Computed values

Ge(110):H (1 ML H on the top Ge atoms) after adsorption of 0.7 O per nm², removal of one surface atom as GeO(g), 1.36 nm² cell by rev-vdW-DF2//r²SCAN+rVV10 (remark: not checked against measurements; an upper bound) -> removal energy (at the easiest site found, with any ligands taken from the surface) 2.85 eV